the gas-phase dissociative ionization e⁻ + ZnMe(NSi2H6) → ZnMe + NSi2H6⁺ (rearranged) + 2 e⁻ by CCSD(T)//ωB97X-D3(BJ) (remark: not checked against measurements) => thermochemical threshold energy at 0 K 10.09 eV